{"formula": "K2AgVS4", "sg": "Fddd, No. 70", "xc": "HSE", "magnetization M [Bohr magnetons per atom]": 0.00}